uncovered (110) face of tungsten, N atom (in C8H21N2Si; bonded to 2 C and Si) of reacted SiH2(NEt2)2 (split into C8H21N2Si (on W) and H (on W)), adsorbed at an areal density of 0.67/nm²
functional: r2SCAN on r2SCAN+rVV10 geometries
remark: other products may be lower
Q_Bader of N (ground state): -1.55 e
atoms-in-molecules (AIM) charge on N with the core vacancy present and its charge counted: -1.34 e
ΔN_Bader of the adsorbate (core-hole state minus ground state, overestimates charge transfer): 0.60

otherwise hydrogen-covered 4H-SiC(11-20), reaction H(g) + F* → HF(g) (abstraction by a radical) at a surface Si atom, H on an adjacent C, 1.07 nm² surface cell
functional: transition-state theory on ωB97M-V//r2SCAN+rVV10 with a CCSD(T) cluster correction
remark: r2SCAN+rVV10 missed its lab check on barriers; a barrierless path may exist; a lower path may exist
log10 of the reaction rate per free site in s⁻¹ from the gas at 1 Torr and 1100 °C: -1.5
log10 of the reaction rate per free site in s⁻¹ from the gas at 1 Torr and 1350 °C: -0.3
log10 of the reaction rate per free site in s⁻¹ from the gas at 1 Torr and 1600 °C: 0.6

HfN (Fm-3m), interstitial Cr
functional: optB86b-vdW on r2SCAN geometries
remark: not checked against measurements
heat of solution of Cr from bulk chromium: 8.04 eV

vacant O site at the 180° domain wall lying in the (010) plane of the polar o-phase (Pca2₁) of HfO2, with the tetragonal pattern reversed and the polar layers in register, which is locally Pbca, at +1% biaxial strain across the polar axis, charge +2, defect at (0.25, 0.75, 0.25) of the non-polar parent's cell, 3-fold O site, one defect per 53 Å² of wall, wall moving with oxygen crossing the cation plane
functional: PBEsol on r2SCAN+rVV10 geometries
remark: not checked against measurements; uncorrected for its images' field, which can attract the wall
activation energy for the domain wall to step through the defect (easier direction): 0.956 eV
domain-wall step barrier through the defect, harder direction: 1.039 eV
overall migration barrier of the domain wall past the defect in the easier direction: 1.120 eV
overall migration barrier of the domain wall past the defect in the harder direction: 1.120 eV

Ta5N6 (tantalum nitride) (No. 193), tantalum-site beryllium, most stable of the symmetry-inequivalent sites
functional: PBEsol on r2SCAN geometries
remark: not checked against measurements
solution energy of Be relative to bulk Be and bulk Ta: 0.42 eV

reaction CpNi(NO)(g) + HI(g) → NiI(NO)(g) + C5H6(g)
functional: ωB97X-D3(BJ)
remark: spin-contaminated
ΔS‡ (298 K, 1 bar, singlet path, vs. separated reactants): -112.3 J/(mol K)
ZPE contribution to ΔH‡ relative to the separated reactants on the singlet surface: -7.5 kJ/mol

one Ne atom on free-standing graphene with a trivacancy
functional: transition-state theory on rev-vdW-DF2 on r2SCAN+rVV10 geometries
remark: not checked against measurements; assumes that the spin changes freely; rough, by a factor of ten or more; no tunnelling
log10 of the permeation rate per pore in s⁻¹ from the gas at 1 bar and 25 °C: -42.1
log10 of the permeation rate per pore in s⁻¹ from the gas at 1 bar and 400 °C: -15.3

gaseous CoFCl(tmeda), name: chlorofluoro(tetramethylethylenediamine)cobalt
functional: ωB97M-V without VV10//ωB97X-D3(BJ)
remark: not checked against measurements
electronic contribution to the mean static polarizability: 19.1 Å³

F-bearing amorphous Al2O3, rearranged, one impact of a neutral 5 eV H atom, 0° off-normal, 0 K slab, initial line of flight 1.32 Å from F (0.7 Å above z = 0) and 1.45 Å from Al (0.5 Å below), depth z positive into the slab from the outermost host atom
functional: r2SCAN molecular dynamics
remark: one trajectory, not a mean; a learned potential made the glass
potential energy change at 13.6 fs: 2.31 eV
potential energy change at 14.8 fs: 2.61 eV
potential energy change at 19.1 fs: 0.91 eV
potential energy change at 23.7 fs: 0.88 eV
potential energy change at 32.5 fs: 0.97 eV
potential energy change at 37.2 fs: 0.60 eV

tetragonal O3SrTi, titanium-site gold, charge -2, spin 1/2, about C1 symmetry, nucleus: O with 1 Ti at 1.84 Å, 1 Au at 2.10 Å and 4 Sr at 2.59 to 2.97 Å, 2.1 Å from the atom with the most spin, mean of 4 alike
functional: r2SCAN on HSE06 geometries
remark: this charge is never the stable one; some of the distortion may be the host's own
e²qQ/h for ¹⁷O: -3.81 MHz
Voronoi atomic spin population ρ: 0.090 electrons

an N vacancy with added F near the interface of Si3N4 on Si(001), 0.3 Å into the amorphous Si3N4 from interface 1
functional: HISS
remark: one site in one model; the carrier is trapped on other atoms nearby; the defect moves or rebonds away from this site; includes a wider rearrangement of the stack; not checked against measurements
defect passivation energy with chemical potentials set by F2 molecules (Fermi energy at Si midgap, negative if exothermic): -6.31 eV
energy change on passivation by HF, giving off 1/2 H2, with the Fermi level at the centre of the silicon band gap (negative if energy is released): -3.27 eV

wurtzite GaN, gallium-site lead, charge 0, spin 1/2, about C3v symmetry, nucleus: Pb with 4 N at 2.23 to 2.25 Å, part of the defect, 2.25 Å from the atom with the most spin
functional: r2SCAN on HSE06 geometries
Voronoi atomic spin population ρ: 0.184 electrons